unsupported 5-cation-layer (111) slab cleaved from ferroelectric o-HfO2 (Pca21), polar axis along c, 1 HCl adsorbed on each surface per 45 Å² cell; r2SCAN+rVV10 (remark: not checked against measurements); mean bond length of Cl bound to 1 cation (at the polarization's positive face): 2.52 Å; mean Bader charge of Cl bound to 1 cation (at the polarization's positive face): -0.70 e; average metal–oxygen bond distance for O bonded to 3 cations at the positively poled surface: 2.14 Å; average Bader charge on O atoms bonded to 3 cations at the positively polarized surface: -1.32 e; average metal–oxygen bond distance for O bonded to 4 cations at the positively poled surface: 2.17 Å; average Bader charge on O atoms bonded to 4 cations at the positively polarized surface: -1.34 e